Simulation summary

r2SCAN+rVV10 gives a (120)-oriented Ag₂HgGeSe₃S surface (Pmn2₁) (remark: perhaps lowered by a distortion) a surface energy of 0.28 J/m².
PBEsol gives Sc₄Mg₃Cu (P4/mmm) a density of 3.09 g/cm³, an energy above competing phases of 20 meV/atom and a states at Fermi level of 1.10 per eV per atom.
r²SCAN predicts that the (20-21) surface of MoGaGe (P3212) has a surface energy of 1.88 J/m².
HSE06 with spin-orbit coupling predicts that MgCdSi₂P₄ (I-4) has an excess of the least direct gap over the band gap by HSE06 with spin-orbit coupling of 0.00 eV and a narrowing of HSE06's band gap by spin-orbit coupling of 0.00 eV.
r2SCAN+rVV10 gives Ag₃Sn₄Se₈ (C2/m) a bulk modulus of 59 GPa.
r²SCAN predicts that Hf3Co8Cu (Cmcm) has a magnetic moment of 0.83 μB per atom.
r²SCAN predicts that the (131) surface of BaSr5O6 (C2/m) has an ionization energy of 3.56 eV.
r2SCAN+U gives Zn₄Cr₃Ti(P₂O₇)₄ (P1) a formation energy of -2.33 eV per atom.
r2SCAN0 predicts that barylite-1O (BaBe₂Si₂O₇) has a formation energy of -3.22 eV per atom.
the study of doping limits (r2SCAN+rVV10, against HSE06's band edges) predicts that NaCl-type barium polonide has a n-type doping limit below the conduction-band bottom of -1.34 eV and a p-type doping limit above the valence-band top of -0.43 eV.
r²SCAN predicts that a (301)-oriented Ca₃Au₃In surface (Pnma) has a surface energy of 0.84 J/m².
HSE06 predicts that monoclinic copper niobate (P2₁/c) has a formation energy of -2.30 eV per atom.
r²SCAN predicts that calcium orthovanadate (C2/m) has a magnetic moment of 0.00 μB per atom.
r2SCAN+rVV10 predicts that the (011) surface of LaYbSe3 (Cmcm) has a surface energy of 0.69 J/m².
r²SCAN gives a (102)-oriented Cd₃BeS₄ surface (I-42m) an ionization energy of 6.38 eV.
r²SCAN gives a (11-23)-oriented AgAsO₃ surface (R-3) an ionization energy of 6.46 eV.
r²SCAN predicts that Ag₁₆CuCd₈Si₇O₃₂ (P1) has a bulk modulus of 75 GPa.
HSE06 predicts that Bi2MgTiO6 (R3) has a calculated least direct gap of 4.25 eV, a calculated band gap with spin-orbit coupling of 3.82 eV, a density of 7.70 g/cm³ and an energy above competing phases of 25 meV/atom.
r2SCANh gives forsterite (magnesium orthosilicate) (Pnma) a calculated band gap of 6.62 eV. In the lab, it shows a band gap of 7.8 eV (forsterite).
r2SCAN+rVV10, against HSE06's band edges gives the O interstitial in Ag₃InGa₂Se₆ (I-4) a defect's acceptor level, above the valence-band top of 1.17 eV and a defect's deepest level, from the nearer band edge of 0.09 eV.
HSE06+D3 predicts that K₂ZnTe₂ (Ibam) has a volume of 33.1 Å³ per atom.
r²SCAN predicts that Nb₁₁Ga₄ (P2/m) has a density of 8.38 g/cm³, an energy above competing phases of 35 meV/atom, a cohesive energy of 5.74 eV/atom and a states at Fermi level of 0.74 per eV per atom.
r2SCAN+rVV10 predicts that Mg2ZnSe2S (P21) has a density of 3.56 g/cm³, an energy above competing phases of 40 meV/atom and a cohesive energy of 3.59 eV/atom.
HSE06+D3 predicts that WS2 (R3m) has a formation energy of -0.91 eV per atom. In the lab, WS2 (hexagonal, P63/mmc) shows a formation enthalpy of -259.4 kJ/mol (298 K).